First-principles data

DFT (r2SCAN) run on VGe [P213], (100) facet finished: surface energy = 1.68 J/m²
r2SCAN+rVV10 run on PrBi2O4Cl [P4/mmm], (001) facet finished: surface energy = 0.53 J/m²
DFT (r2SCAN) run on K14AgBiO4(PO4)4 [P1], (10-1) facet finished: surface energy = 0.35 J/m²
DFT (r2SCAN) run on LaGaTcO5 [Pbam], (121) facet finished: surface energy = 1.43 J/m²
DFT (PBEsol) run on Sc6CoSb2 [P-62m], (21-30) facet, spin-restricted finished: surface energy = 1.21 J/m²
DFT (r2SCAN) run on NbAs [I41md], (107) facet finished: surface energy = 2.04 J/m²
DFT (r2SCAN) run on TcTe2O6 [P-421m], (201) facet finished: surface energy = 0.82 J/m²
r2SCAN+rVV10 run on Cu2FeAlTe4 [P-4m2], (001) surface finished: surface energy = 0.33 J/m²
DFT (r2SCAN) run on Ti4Nb3Sn [Im-3m], (110) facet finished: surface energy = 1.95 J/m²
r2SCAN+rVV10 run on wurtzite HgSe [P63mc], (10-10) facet finished: surface energy = 0.27 J/m²
DFT (r2SCAN) run on CsNbN2 [Fd-3m], (111) facet, another termination (remark: may be polar) finished: surface energy = 1.18 J/m²
DFT (r2SCAN) run on SiB5C [Cm], (100) facet (remark: may be polar) finished: surface energy = 2.69 J/m²
DFT (r2SCAN) run on LiBa3Sc2InAs2O5 [I-4m2], (103) facet (remark: may be polar) finished: surface energy = 0.87 J/m²
r2SCAN+rVV10 run on CuSe4S2Br2 [P-1], (100) facet finished: surface energy = 0.20 J/m²
DFT (r2SCAN) run on W3BC2 [P-6m2], (10-11) facet finished: surface energy = 2.96 J/m²
DFT (r2SCAN) run on CaNi3GeO8 [R-3m], (01-12) facet finished: surface energy = 0.78 J/m²
DFT (r2SCAN) run on Ti4Mn2InAl [P-4m2], (112) facet finished: surface energy = 1.81 J/m²
DFT (r2SCAN) run on ScMgCu4 [F-43m], (331) surface finished: surface energy = 1.64 J/m²
DFT (r2SCAN) run on NaBa2IrO6 [Fm-3m], (110) facet finished: surface energy = 0.74 J/m²
r2SCAN+rVV10 run on GaGe2As [I-42d], (001) facet finished: surface energy = 0.98 J/m²
DFT (r2SCAN) run on Co2RuBe3 [C2/m], (010) facet finished: surface energy = 2.50 J/m²
DFT (r2SCAN) run on La3Cu2In3 [P-62m], (11-21) facet finished: surface energy = 0.86 J/m²
DFT (r2SCAN) run on Hf2Nb2Mn6GaAl [P3m1], (11-20) facet finished: surface energy = 2.11 J/m²
DFT (r2SCAN) run on Y2O2(CN2) [Fmmm], (113) facet finished: surface energy = 0.70 J/m²